First-principles data

In4S3Se3 (P2/m) / PBE+D3(BJ) / unit cell dimension a 6.720 angstrom / lattice constant b 3.879 angstrom / c 9.173 angstrom / ρ 5.502 g/cm^3 / ⟨dNN⟩ 2.616 angstrom / β angle of the conventional unit cell 90.31 °
AgAuTe (Cmcm, orthorhombic), uniaxial strain ε = -3% along [001] / GGA-PBEsol / unit cell dimension a 4.435 angstrom / lattice constant b 8.600 angstrom / c 7.553 angstrom / ρ 9.970 g/cm^3 / ⟨dNN⟩ 2.704 angstrom / d_min(Au–first shell) 2.705 angstrom
Ti2TaWN4 (P3m1, trigonal), ε_biax = +1.5% in the (0001) plane / GGA-PBEsol / unit cell dimension a 2.921 angstrom / c 11.05 angstrom / ρ 10.51 g/cm^3 / ⟨dNN⟩ 2.151 angstrom / d_min(N–first shell) 2.131 angstrom / largest N–ligand distance in the first coordination shell 2.242 angstrom
Sc2Au2O3Se3 (C2, monoclinic), uniaxial strain ε = -0.5% along [100] / GGA-PBEsol / unit cell dimension a 12.03 angstrom / lattice constant b 3.963 angstrom / c 8.940 angstrom / ρ 7.254 g/cm^3 / ⟨dNN⟩ 2.130 angstrom / d_min(Sc–first shell) 1.943 angstrom